Simulation summary

cubic diamond (C), substitutional manganese impurity, charge +1, 2 unpaired electrons, no free-carrier scattering | r2SCAN + T-matrix and Boltzmann transport (remark: this method missed its lab check on dopants that give free carriers; leaves out scattering by the defect's spin or reorientation) | defect concentration for a 10% reduction in lattice thermal conductivity at room temperature 1.5e+18 cm⁻³ | defect concentration for a 50% reduction in lattice thermal conductivity at room temperature 2.3e+19 cm⁻³
4H-SiC, Al in an interstitial position (Al$_{\mathrm{i}}$), 4H phase, defects with charge +3, ignoring phonon scattering by free carriers, mean over crystal directions | PBEsol (partly with r2SCAN force constants) + T-matrix and Boltzmann transport (remark: the same calculation in r2SCAN missed its lab check on dopants that give free carriers; the defect's scattering is probably a little low) | defect concentration for a 10% reduction in lattice thermal conductivity at room temperature 9e+18 cm⁻³ | defect concentration for a 50% reduction in lattice thermal conductivity at room temperature 1.8e+20 cm⁻³
zinc-blende AlP (F-43m), vacancy on P's site, charge +1, no free-carrier scattering | PBEsol (partly with r2SCAN force constants) + T-matrix and Boltzmann transport (remark: the same calculation in r2SCAN missed its lab check on dopants that give free carriers; the defect's scattering is probably a little low; a lower structure may have been missed; this charge state may not be the stable one; rough, as an atom is too loosely held to be harmonic) | defect concentration for a 10% reduction in lattice thermal conductivity at room temperature 1.9e+18 cm⁻³ | defect concentration for a 50% reduction in lattice thermal conductivity at room temperature 3.9e+19 cm⁻³
α-Al2O3 (R-3c), S on O's site, neutral, averaged over directions | r2SCAN + T-matrix and Boltzmann transport (remark: this method missed its lab check) | defect concentration for a 10% reduction in lattice thermal conductivity at room temperature 5.9e+19 cm⁻³
diamond-cubic Ge, Au in an interstitial position (Au$_{\mathrm{i}}$), charge state +1, free-carrier scattering neglected | PBEsol (partly with r2SCAN force constants) + T-matrix and Boltzmann transport (remark: the same calculation in r2SCAN missed its lab check on dopants that give free carriers; the host's gap nearly or wholly closes in this functional; rough, as an atom is too loosely held to be harmonic; sensitive to a small gap between the defect's levels) | defect concentration for a 10% reduction in lattice thermal conductivity at room temperature 3.2e+18 cm⁻³ | defect concentration for a 50% reduction in lattice thermal conductivity at room temperature 6.6e+19 cm⁻³
m-HfO$_{2}$, F dopant on an O site (F$_{\mathrm{O}}$), 3-fold O site, q = -1, no phonon-carrier scattering, isotropic average | HSE06 (partly with r2SCAN force constants) + T-matrix and Boltzmann transport (remark: the same calculation in r2SCAN missed its lab check on dopants that give free carriers; the defect's scattering is probably a little low; the change in the bonds probably reaches beyond the atoms calculated; the host's anharmonic force constants fit less well than usual) | defect concentration for a 10% reduction in lattice thermal conductivity at room temperature 8.3e+19 cm⁻³
zinc-blende GaAs (F$\bar{4}$3m, No. 216), C dopant on a Ga site (C$_{\mathrm{Ga}}$), charge state -1, free-carrier scattering neglected | PBEsol (partly with r2SCAN force constants) + T-matrix and Boltzmann transport (remark: the same calculation in r2SCAN missed its lab check on dopants that give free carriers; the defect's scattering is probably a little low; from a small supercell, whose images affect the defect strongly; the force constants are rough) | defect concentration for a 10% reduction in lattice thermal conductivity at room temperature 1.5e+19 cm⁻³ | defect concentration for a 50% reduction in lattice thermal conductivity at room temperature 2.1e+20 cm⁻³
wurtzite AlN (P6$_{3}$mc, No. 186), C dopant on a N site (C$_{\mathrm{N}}$), q = -1, w/o free-carrier scattering, directional avg. | PBEsol (partly with r2SCAN force constants) + T-matrix and Boltzmann transport (remark: the same calculation in r2SCAN missed its lab check on dopants that give free carriers; the defect's scattering is probably a little low; the change in the bonds probably reaches beyond the atoms calculated) | defect concentration for a 10% reduction in lattice thermal conductivity at room temperature 6.8e+19 cm⁻³